Calculated properties

According to DFT (r2SCAN), TlYSe2 (I4/mcm) has a hole conductivity effective mass (directional harmonic mean) of 0.512 m₀. According to PW91, YScInN3 (I4mm) has a hole conductivity effective mass (directional harmonic mean) of 0.364 m₀. According to vdW-DF-cx, La2Se2S (P-3m1) (remark: doubtful: it relaxed to a cell whose proportions differ from the given one's by over 8%) has a hole conductivity effective mass (directional harmonic mean) of 0.603 m₀. At the revTPSS level, zinc-blende GaP (ε_biax = +1.6% in the (001) plane, all other strains zero) shows a hole conductivity effective mass (directional harmonic mean) of 0.200 m₀, an E(ε) − E(0) of 5.506 meV/atom and an average of the two in-plane principal stresses (tension taken as positive) of 2.820 GPa. Experimentally, unstrained GaP (F-43m) has a hole mass of 0.6 m_e (single value). At the DFT-PBEsol level, half-Heusler TiNiSn (P = 2.5 GPa) shows a hole conductivity effective mass (directional harmonic mean) of 0.912 m₀. At the DFT-PBE level, zinc-blende AlAs (F-43m) (-1% uniaxial strain along [111]) shows a hole conductivity effective mass (directional harmonic mean) of 0.230 m₀, an E(ε) − E(0) of 0.928 meV/atom and a stress along the uniaxial loading direction (positive for tension) of -1.225 GPa. According to DFT (LDA), sphalerite (ZnS) (ε_biax = +2.4% in the (001) plane, all other strains zero) has a hole conductivity effective mass (directional harmonic mean) of 0.326 m₀, an E(ε) − E(0) of 12.06 meV/atom and an average of the two in-plane principal stresses (tension taken as positive) of 4.089 GPa. Experiment gives unstrained ZnS (zincblende, F-43m) a hole mass of 0.59 m_e (300 K). At the DFT-PBEsol level, CsO (P63/mmc) (remark: doubtful) shows a hole conductivity effective mass (directional harmonic mean) of 1.576 m₀. According to DFT-PBEsol, CaGaGeH (P3m1) (remark: doubtful: the gap is so narrow that the bands may be inverted) has a hole conductivity effective mass (directional harmonic mean) of 0.220 m₀. At the DFT (r2SCAN) level, B1 CaO (biaxially strained by +2.4% in the (001) plane) shows a hole conductivity effective mass (directional harmonic mean) of 0.894 m₀, an E(ε) − E(0) of 11.23 meV/atom and an average of the two in-plane principal stresses (tension taken as positive) of 5.401 GPa. At the DFT (LDA) level, alpha-Li2O (P = 5 GPa) shows a hole conductivity effective mass (directional harmonic mean) of 1.349 m₀. According to DFT (r2SCAN), YScAl2N4 (P4mm) has a hole conductivity effective mass (directional harmonic mean) of 0.391 m₀. At the DFT-PBE level, HT-LiCoO2 (P = 10 GPa) (remark: doubtful) shows a hole conductivity effective mass (directional harmonic mean) of 3.293 m₀. At the DFT (LDA) level, Na3Y2LuS6 (C2/m) shows a hole conductivity effective mass (directional harmonic mean) of 0.503 m₀, a max. Γ phonon freq. (computed cell) of 283.3 1/cm and an enthalpy of mixing ΔH_mix from the R-3m end members NaYS2 and NaLuS2 of 0.972 meV/atom. At the PBE+D3 level, 2H-SnS2 (P-3m1) (biaxially strained by -0.5% in the (0001) plane) shows a hole conductivity effective mass (directional harmonic mean) of 1.472 m₀, an E(ε) − E(0) of 0.552 meV/atom and an average of the two in-plane principal stresses (tension taken as positive) of -0.751 GPa. At the DFT-PBEsol level, YInN2 (R-3m) shows a hole conductivity effective mass (directional harmonic mean) of 0.422 m₀, a G_VRH of 99.10 GPa, an E_VRH of 249.3 GPa, a c11 of 324.2 GPa and a c12 of 104.7 GPa. At the DFT (LDA) level, MgZnSSe (P3m1) (P = 3 GPa) shows a hole conductivity effective mass (directional harmonic mean) of 0.498 m₀. At the DFT-PBE level, CdGeP2 (I-42d) (on the lattice of ZnGeP2) shows a hole conductivity effective mass (directional harmonic mean) of 0.213 m₀. According to DFT-PBEsol, ordered Cd0.5Zn0.5Se (P-4m2) has a hole conductivity effective mass (directional harmonic mean) of 0.167 m₀, a G_VRH of 20.69 GPa, an E_VRH of 55.53 GPa, a c11 of 91.34 GPa and a c12 of 32.01 GPa. At the DFT (LDA) level, NaNCO (R3m) shows a hole conductivity effective mass (directional harmonic mean) of 2.154 m₀. At the DFT-PBE level, wurtzite BP (ε_biax = +2.4% in the (11-20) plane, all other strains zero) shows a hole conductivity effective mass (directional harmonic mean) of 0.362 m₀. At the GLLB-SC level, Zn3STe2 (I-4m2) shows a hole conductivity effective mass (directional harmonic mean) of 0.260 m₀. At the GFN1-xTB (tight binding) level, w-BN (P63mc) (+1.6% biaxial strain in the (11-20) plane) shows a hole conductivity effective mass (directional harmonic mean) of 0.990 m₀, an E(ε) − E(0) of 9.260 meV/atom and an average of the two in-plane principal stresses (tension taken as positive) of 15.29 GPa. At the GLLB-SC level, vacancy-ordered double perovskite Cs2SnCl6 (Fm-3m) (remark: doubtful) shows a hole conductivity effective mass (directional harmonic mean) of 2.220 m₀.